Crystal	Functional	Result
the Σ9 (110) twist grain boundary in bcc Mo	DFT (r2SCAN)	minimum Mo-Mo internuclear distance 2.53 Å
the (21-32) twin boundary in WC-type MoP	DFT (r2SCAN)	minimum Mo-Mo internuclear distance 2.64 Å; minimum Mo–P separation 2.36 Å; minimum P-P internuclear distance 2.57 Å